DFT results

compound & system & theory & remark & result \\
\hline
single In atom on free-standing monolayer 1H-WSe2 with one Se of the top layer substituted by O & where it lands from above & r2SCAN+rVV10 & the spin state depends on the k-mesh & Hirshfeld moment on In 0.00 μB; net spin moment 1 μB \\
an antiparallel bilayer of SnSe2 midway between AbC AcB and AbC BaC stacking & at -2% biaxial strain, sites lettered from the bottom, anions in capitals & r2SCAN+rVV10 & not checked against measurements & E − E(AbC AcB) 16.85 meV per unit cell; interlayer separation measured between the facing planes of atoms 3.289 Å \\